| Formula | Case | Method | Remark | Result |
|---|---|---|---|---|
| hydroxylated (001) surface of monoclinic HfO2 with 7.6 bridging OH groups per nm² | Cl atom (in Cl4Ta; bonded to Ta; accepting an H bond from O) of the adsorbed product of the step O-H* + TaCl5 → O-TaCl4* + HCl, adsorbed at an areal density of 0.95/nm² | HSE06 ΔSCF on r²SCAN+rVV10 geometries | not checked against measurements; the product may have lower forms | EB(Cl 2p3/2) minus mean EB of the 5 Cl bonded to Ta in gaseous TaCl5 -2.73 eV |
| hydroxylated monoclinic ZrO2(-111), with 4.5 bridging OH per nm² | Cl atom (in CH3AlCl; bonded to Al, and to Zr of the surface) of the adsorbed product of the step O-H* + AlMe2Cl → O-AlMeCl* + CH4, coverage 0.75 per nm² | HSE06 ΔSCF on r²SCAN+rVV10 geometries | not checked against measurements; the product may have lower forms | Cl 2p3/2 CLS relative to Cl bonded to Al in gas-phase dimethylaluminium chloride -1.32 eV |
| pristine p(2×2)-reconstructed Si(100) with buckled dimers | Cl atom (in Cl2Nb; bonded to Nb; one of 2 alike) of reacted NbCl5 (split into Cl2Nb (on Si) and 3 × Cl (on Si)), adsorbed at an areal density of 0.85/nm² | PBEsol ΔSCF on r²SCAN+rVV10 geometries | not checked against measurements; other products may be lower; less sure, as electrons probably drifted into a level that the hole pulls down | EB(Cl 2p3/2) minus mean EB of the 5 Cl bonded to Nb in gaseous NbCl5 -2.06 eV |
| hydroxylated α-Al2O3(0001) surface with 5.1 terminal and 5.1 bridging OH groups per nm² | Cl atom (in ClH2Si; bonded to Si; accepting an H bond from O) of reacted SiH2Cl2 (split into ClH3OSi (with OH from the slab, with no bond to the surface) and Cl (on Al)), adsorbed at an areal density of 0.73/nm² | r²SCAN ΔSCF on r²SCAN+rVV10 geometries | not checked against measurements; other products may be lower | Cl 2p3/2 BE shift (reference: Cl attached to Si in SiH2Cl2 vapor) -1.19 eV; Cl 2p3/2 BE shift, initial-state part (reference: Cl bonded to Si in gas-phase SiH2Cl2) -0.33 eV; screening contribution to the Cl 2p3/2 binding energy shift with respect to Cl bound to Si in gaseous SiH2Cl2 -0.86 eV |
| NH2- and NH-covered beta-phase Si3N4(10-10) (4.5 and 4.5 per nm², respectively) | Cl atom (bonded to Si; one of 4 alike) of intact adsorbed SiCl4, adsorbed at an areal density of 0.76/nm² | PBEsol ΔSCF on r²SCAN+rVV10 geometries | not checked against measurements | Cl 2p3/2 BE shift (reference: Cl attached to Si in SiCl4 vapor) -4.21 eV |
| sphalerite-type ZnS(110) with one H2S for each top-layer Zn, one third of them dissociated into SH and H | Cl atom (in Cl4Hf; bonded to Hf; Cl-Hf 2.37 Å) of reacted HfCl4 (turned into Cl4H2HfS (with H2S from the slab, on S and Zn)), adsorbed at an areal density of 0.82/nm² | r²SCAN ΔSCF on r²SCAN+rVV10 geometries | not checked against measurements; the surface is metastable, as it has a lower form; other products may be lower | Cl 2p3/2 BE shift (reference: Cl attached to Hf in HfCl4 vapor) -2.25 eV; Cl 2p3/2 BE shift, initial-state part (reference: Cl bonded to Hf in gas-phase HfCl4) -0.90 eV; screening contribution to the Cl 2p3/2 binding energy shift with respect to Cl bound to Hf in gaseous HfCl4 -1.35 eV |
| Ge(100)-(2×1), with one OH and one H on each dimer, and every OH on the same side of the row | Cl atom (in ClH2Si; bonded to Si; accepting an H bond from O) of the adsorbed product of the step O-H* + SiH2Cl2 → O-SiH2Cl* + HCl, coverage 0.78 per nm² | PBEsol ΔSCF on r²SCAN+rVV10 geometries | not checked against measurements; the product may have lower forms | Cl 2p3/2 BE shift (reference: Cl attached to Si in SiH2Cl2 vapor) -1.92 eV |
| α-cristobalite SiO2(101) surface with 4.9 single silanol groups per nm² | Cl atom (in Cl3H2NW; bonded to W; one of 3 alike) of the adsorbed product of the step O-WCl4* + NH3 → O-WCl3(NH2)* + HCl (earlier: WCl5 binds at O-H and loses Cl as HCl), adsorbed at an areal density of 0.61/nm² | r²SCAN ΔSCF on r²SCAN+rVV10 geometries | not checked against measurements; the product may have lower forms | Cl 2p3/2 BE shift (reference: Cl attached to H in HCl vapor) -3.03 eV; Cl 2p3/2 BE shift, initial-state part (reference: Cl bonded to H in gas-phase HCl) -0.61 eV; screening contribution to the Cl 2p3/2 binding energy shift with respect to Cl bound to H in gaseous HCl -2.42 eV |